formula  functional  result
gaseous BiH2(SiMe3)  PBE0-D3(BJ)  central-atom-to-ligand Bi-H distance 1.788 Å; central-atom-to-ligand Bi-Si distance 2.669 Å; IAO net atomic charge on the central bismuth atom 0.11 e; net Bader charge on the Bi center 0.44 e
gaseous BiH2(nPr)  PBE0-D3(BJ)  central-atom-to-ligand Bi-H distance 1.790 Å; central-atom-to-ligand Bi-C distance 2.261 Å; IAO net atomic charge on the central bismuth atom 0.41 e; net Bader charge on the Bi center 0.85 e